{"formula": "gaseous TaMe", "case": "name: methyltantalum", "xc": "binary-encounter-Bethe (BEB) theory on G0W0 levels//ωB97X-D3(BJ)", "remark": "not checked against measurements", "peak total electron-impact ionization cross section [Å²]": 11.1, "electron energy at the peak of the ionization cross section [eV]": 54}
{"formula": "extra Ni atom in borosilicate glass with four B to 15 Si", "case": "charge +1, Fermi level at mid-gap, mean over cells' lowest sites", "xc": "r2SCAN+rVV10 on r2SCAN geometries", "remark": "not checked against measurements; the glass is a bond-switching model", "solution energy (against bulk Ni) [eV]": 2.50, "solution energy (against a free Ni atom) [eV]": -2.35}
{"formula": "CdF2(111)", "case": "ligand transfer F* + AlCl(CH3)2 → Cl* + AlF(CH3)2, which hands Cl to a top Cd atom (originally bonded to 7 F), 1.50 nm² cell", "xc": "ωB97M-V//r2SCAN+rVV10", "remark": "not checked against measurements", "energy of the most strongly bound state found (relative to the separated reactants) [eV]": -2.90, "reaction energy (from the most strongly bound state found to the separated products) [eV]": 1.92}
{"formula": "a-Ga-Zn-O (cation ratio Ga:Zn = 5:1)", "case": "O atom (neighbours Ga at 1.81 Å (which has 4 O), Ga at 1.91 Å (3 O), Zn at 1.94 Å (4 O); 3.16 Å from the defect) at an O vacancy (charge 0; the missing O was bonded to 3 Ga; nearest metals Ga at 1.6 Å, Ga at 1.6 Å, Ga at 2.9 Å, Zn at 3.7 Å and Ga at 3.7 Å)", "xc": "r2SCAN ΔSCF", "remark": "not checked against measurements; a learned potential made the glass", "core-level O 1s binding-energy shift (relative to its element's mean in the defect-free film) [eV]": -0.70}
{"formula": "reaction Co(iPr-amd)2(g) + Si2H6(g) → CoSi2(s) + 4 CH3CCH(g) + 2 CH3CN(g) + 9 H2(g) + N2(g)", "case": "iPr-amd: N,N'-diisopropylacetamidinate", "xc": "ωB97M-V with measured sublimation enthalpies and rev-vdW-DF2's formation energy of the solid", "remark": "this method missed its lab check", "reaction enthalpy at 298 K [eV]": 9.18}
{"formula": "orthorhombic ordered Mg0.5Zn0.5O", "sg": "#26", "case": "point defect F_i, an ordered alloy", "xc": "DD-RSH-CAM", "remark": "a lower state may be missing; this method missed its lab check", "lowest stable charge [e]": -1}
{"formula": "a-SiC:H with 42 at.% H (modeled as Si40C44H60)", "case": "reaction Si-H + CH3OH → Si-OCH3 + H2 of one molecule with one Si-H bond, at one 1.49 Å bond picked as typical, with the attacked Si bonded to 1 H and 3 C, and the leaving H to 1 Si", "xc": "r2SCAN on r2SCAN+rVV10 geometries", "remark": "the same calculation in r2SCAN+rVV10 missed its lab check on reaction energies; the glass is a bond-switching model", "reaction energy (from the free gas and the empty glass, with the by-product removed to the gas, negative if favourable) [eV]": -0.15}
{"formula": "hexagonal MoP", "sg": "#187", "case": "point defect Ir_Mo", "xc": "DFT (r2SCAN)", "remark": "not checked against measurements", "solution energy (against bulk Ir and bulk Mo) [eV]": 1.68}
{"formula": "amorphous In-Ga-Zn oxide (In:Ga:Zn = 3:1:1)", "case": "O atom (bonded to 3 In; 3.66 Å from the defect) at an O vacancy holding one H (charge -1; as H on metal; the missing O was bonded to 2 In and 2 Zn; nearest metals Zn at 1.9 Å, In at 2.2 Å, In at 2.3 Å, Zn at 2.3 Å and Zn at 3.0 Å)", "xc": "DFT (r2SCAN)", "remark": "not checked against measurements; a learned potential made the glass; it may ionize in a larger cell; metals trap two of the electrons, and in HSE06 such forms are almost never as stable as charge +1; without the cell's charged background, about 0.2 eV higher per unit of positive charge; with the core hole its sign may differ", "initial-state O 1s binding-energy shift (relative to its element's mean in the defect-free film) [eV]": -0.69, "initial-state O 1s binding-energy shift (relative to the same atom without the defect) [eV]": -0.27}
{"formula": "V_Si near the interface of Al2O3 on the 4H polytype of SiC, (0001) face", "case": "0.8 Å into the 4H-SiC from interface 1, the Si face, (0001), of 4H-SiC against Al2O3, at a site bonded to 3 C + 1 O", "xc": "TASK", "remark": "one site in one model; a metastable level in HSE06; the defect moves or rebonds away from this site; includes a wider rearrangement of the stack; a broken-symmetry spin state; the same calculation in HSE06 missed its lab check", "transition level above valence band of 4H-SiC (0/-1) [eV]": 0.49}
{"formula": "gas-phase silylation Hf(N(CH3)2)3Cp + SiH4 → Hf(N(CH3)2)3(SiH3) + CpH", "xc": "r2SCAN-D4//ωB97X-D3(BJ)", "remark": "not checked against measurements", "activation enthalpy at 298 K (from separated reactants, singlet path) [kJ/mol]": 212.3}
{"formula": "c-C(CHC)CH(O)CHCHCH/Rh(100)", "xc": "r2SCAN+rVV10//rev-vdW-DF2", "remark": "the same calculation in rev-vdW-DF2 missed its lab check", "formation energy (against CH4(g), H2O(g) and H2(g)) [eV]": 7.37}
{"formula": "SiO2 on fully strained Si0.75Ge0.25(001) (a∥ = a_Si)", "case": "Si dangling bond (backed by two Si and one Ge, a model of the Pb1 centre) near the interface, 1.0 Å into the Si0.75Ge0.25 from interface 1, total charge 0, reaction: Si-F → bare Si + F in a nearby bond", "xc": "DFT (r2SCAN)", "remark": "one path at one site in one model; the bonds that change differ from those named; not checked against measurements", "forward barrier [eV]": 2.20, "reverse barrier [eV]": 0.38, "reaction energy (final less initial state) [eV]": 1.82}
{"formula": "monoclinic (P21/c) HfO2 with Al on 6.25% of the cation sites, Gd on 6.25% of the cation sites and compensating vacancies on 3.12% of the O sites", "case": "stress-free, one quasi-random Hf28Al2Gd2O62 cell", "xc": "HSE06 on r2SCAN+rVV10 geometries", "remark": "not checked against measurements; the polar phase is strongly distorted", "energy relative to the polar Pca21 phase [meV per formula unit]": -52.2}
{"formula": "trigonal Nb2N", "sg": "#162", "case": "chlorine hopping between interstitial positions, at rest Cl takes a site of N and pushes that atom out, in the fastest direction, within the (001) plane", "xc": "r2SCAN+rVV10 + harmonic transition-state theory on rescaled r2SCAN geometries and vibrations", "remark": "not checked against measurements; the lowest interstitial has a host atom off its site, which may take a high barrier to reach; in the undisturbed crystal it would dissolve less, bind to vacancies more strongly and perhaps move faster; the small cell strains the saddle, raising its energy; most of the impurity would be trapped at vacancies, so a measured diffusivity would be lower; reaching this path from the most stable site may cost more", "log10 of the diffusivity in m²/s (100 °C)": -20.3, "log10 of the diffusivity in m²/s (400 °C)": -14.5, "log10 of the diffusivity in m²/s (800 °C)": -11.9, "activation energy of diffusion (Arrhenius slope at 400 °C) [eV]": 0.96, "log10 of the diffusion prefactor D0 in m²/s (400 °C)": -7.3}
{"formula": "beta-Ga2O3", "case": "point defect Au_Ga, charge +1, spin 1/2, on the Ga site with 6 O at a mean 2.00 Å, about C1 symmetry, nucleus: O with 2 Ga at 1.87 to 2.00 Å and 1 Au at 2.00 Å, 2.0 Å from the atom with the most spin", "xc": "hybrid DFT (HSE06)", "isotropic ¹⁷O hyperfine coupling a [MHz]": -12.6, "axial ¹⁷O hyperfine coupling b (A∥ = a + 2b) [MHz]": -6.12, "net spin on the atom (in its Voronoi cell) [electrons]": 0.032, "net s spin on the atom (in its PAW sphere) [electrons]": 0.002, "net p spin on the atom (in its PAW sphere) [electrons]": 0.028}